{"compound": "amorphous SiO2 with 4.1 OH per nm²", "system": "reaction O-H* + O-Y(OH)2* → (O)2Y(OH)* + H2O (condensation; following O-H* + YCp3 → O-Y(C5H5)2* + CpH and then O-Y(C5H5)2* + H2O → O-Y(C5H5)(OH)* + CpH and then O-Y(C5H5)(OH)* + H2O → O-Y(OH)2* + CpH; the grafted Y is bonded to two O and one OH of the surface), 1.45 nm² cell", "method": "rev-vdW-DF2//r²SCAN+rVV10", "remark": "not checked against measurements; a surface group had already gained or lost an atom, unlike in the equation; may be largely strain; one patch of a glass that a learned potential made; the starting fragment isn't quite the equation's", "activation barrier (largest rise from a minimum to a saddle) [eV]": 0.17, "reverse barrier (from the adsorbed products) [eV]": 0.23, "overall barrier (largest rise from any state to a later one, desorption included) [eV]": 0.89}
{"compound": "vacuum-separated HfO2 (100) slab containing 6 cation planes and constructed from the non-centrosymmetric orthorhombic structure (space group Pca2_1)", "system": "polar axis ∥ c, surface O-to-F exchange (2 F per O) at a coverage of 2 exchanged O per 25 Å² on each face", "method": "r²SCAN on r²SCAN+rVV10 geometries", "remark": "not checked against measurements; the bare film is only metastable", "energy change from the bare film (per O replaced by 2 F, taking up HF and giving off H2O, negative if favorable) [eV]": -2.315}
{"compound": "HF attack on SiH3-Cl with Si–Cl cleavage in water", "system": "extra explicit waters: 3, etchant: 1 M, mechanism: associative", "method": "ωB97M-V/SMD//B3LYP-D4", "remark": "this method missed its lab check; the change with temperature is unreliable", "Gibbs energy barrier at 80 °C (largest rise from the reactants or any minimum reached first) [kJ/mol]": 35.5, "log10 of the Eyring rate per bond in s⁻¹ (80 °C, 1 mol/L of etchant)": 7.6}
{"compound": "reaction of the F⁻ anion with the silicon nitride model compound Si(NH2)F2-N(SiH3)2 to break the Si–N bond under aqueous conditions", "system": "associative pathway, second alternative to the lowest one located, 3 additional explicit waters, etchant concentration 1 mol/L", "method": "PBE0-D3(BJ)/SMD//B3LYP-D4", "remark": "this method missed its lab check; ωB97M-V's Si-N barriers are far below those from measured etch rates", "Gibbs energy barrier at 25 °C (largest rise from the reactants or any minimum reached first) [kJ/mol]": 66.7}
{"compound": "amorphous InGaZnO4 with 6.9 OH/nm²", "system": "gain peak (mostly the Si-H stretch of SiH2 bonded to two O; the lower in wavenumber of 2 such) in the infrared difference spectrum (after less before, reacting groups only, field normal to the surface, 20 cm-1 line width) of the step O-H* + O-SiH2(NEt2)* → (O)2SiH2* + HNEt2 (earlier: SiH2(NEt2)2 binds at O-H and loses NEt2 as HNEt2), 1.2 nm² surface cell", "method": "r²SCAN+rVV10", "remark": "not checked against measurements; one small patch, and a learned potential made the glass; the product may have lower forms", "infrared intensity gained (per cell, as that of one line of the same height) [km/mol]": 9.3}
{"compound": "pristine Mo(110) slab", "system": "band of the C-C stretch of CH bonded to two C, Mo and Pt (mixed with the bend of CH bonded to two C and three Mo; skeletal bend at CH bonded to two C and three Mo; the lower in wavenumber of 2 such; one mode per cell) at the reacting site after the step Pt(MeCp)Me3 → Pt(MeCp)Me2* + Me*, 1.1 nm² surface cell", "method": "PBEsol", "remark": "such values missed their lab check in r2SCAN+rVV10; other bonds also changed, which the equation doesn't show; the product may have lower forms", "harmonic wavenumber [cm-1]": 747}
{"compound": "RhSi (rhodium silicide)", "space_group": "Pnma", "system": "Ag diffusing by the vacancy mechanism, replacing silicon, paired with a silicon vacancy, b the shortest and c the longest axis", "method": "optB86b-vdW on r²SCAN geometries", "remark": "not checked against measurements; activation energies built on it missed their lab check", "migration barrier (along [010]) [eV]": 0.84, "upper bound on the migration barrier (in all three dimensions) [eV]": 1.97, "top of the highest hop in which the guest moves (above the lowest guest-vacancy pair) [eV]": 0.25}
{"compound": "rutile TiO2 with 1 Pb for Ti and 2 Ta for Ti in 16 formula units", "system": "lowest arrangement found, stress-free, space group P1, the ideal rutile cell's axes a ≤ b", "method": "r²SCAN+rVV10", "remark": "this method missed its lab check; the rutile cell can't hold a distortion that may lower it; the cell is polar, so this may be a frozen ferroelectric's response; the gap is narrow, which makes responses unsure; undoped rutile TiO2 comes out much too soft", "soft-mode share of the ionic permittivity along a": 0.16, "soft-mode share of the ionic permittivity along b": 0.12, "soft-mode share of the ionic permittivity along c": 0.39}
{"compound": "zinc-blende GaAs", "space_group": "F-43m", "system": "Be on Ga's site next to Te on As's site, charge 0, atom: Be with 3 As at 2.26 Å and 1 Te at 2.51 Å, part of the defect", "method": "HSE06 ΔSCF on r²SCAN geometries", "remark": "such values missed their lab check, which had only other elements; one k-point can split like atoms by about 0.3 eV", "core-level Be 1s binding-energy shift (relative to Be on Ga's site at charge -1) [eV]": 0.46}
{"compound": "Al7BN8", "space_group": "Cm", "system": "interstitial Si, an ordered alloy", "method": "DD-RSH-CAM", "distance from the Si atom to its nearest neighbour, N (charge +2) [Å]": 1.75, "distance from the Si atom to its nearest neighbour, N (charge +1) [Å]": 1.76, "distance from the Si atom to its nearest neighbour, N (charge 0) [Å]": 1.77, "distance from the Si atom to its nearest neighbour, N (charge -1) [Å]": 1.79, "distance from the Si atom to its nearest neighbour, B (charge -2) [Å]": 1.81, "distance from the Si atom to its nearest neighbour, B (charge -3) [Å]": 1.78}
{"compound": "fluorinated wurtzite ZnO (10-10) surface with an F coverage of 11.9 nm⁻²", "system": "ligand transfer F* + SiHCl3 → Cl* + SiHFCl2, which hands Cl to a top Zn atom (originally bonded to 4 F and 1 O), 1.34 nm² supercell", "method": "r²SCAN+rVV10", "remark": "the saddle covers only a later part of the step; the surface is metastable, as it has a lower form", "Bader charge of the reacting Zn atom at the transition state [e]": 1.44, "Bader charge of the reacting F atom at the transition state [e]": -0.86, "Bader charge of the reacting Si atom at the transition state [e]": 3.07, "Bader charge of the reacting Cl atom at the transition state [e]": -0.60}
{"compound": "homogeneous gas reaction in which SnH3Cl and SiH4 swap ligands to yield SnH4 and SiH3Cl", "method": "transition-state theory with Eckart tunneling on PW6B95-D3(BJ)//ωB97X-D3(BJ)", "remark": "not checked against measurements", "log10 of the rate constant in cm³ molecule⁻¹ s⁻¹ (100 °C, high-pressure limit)": -33.2, "log10 of the rate constant in cm³ molecule⁻¹ s⁻¹ (200 °C, high-pressure limit)": -28.7, "log10 of the rate constant in cm³ molecule⁻¹ s⁻¹ (300 °C, high-pressure limit)": -25.8, "log10 of the rate constant in cm³ molecule⁻¹ s⁻¹ (400 °C, high-pressure limit)": -23.7}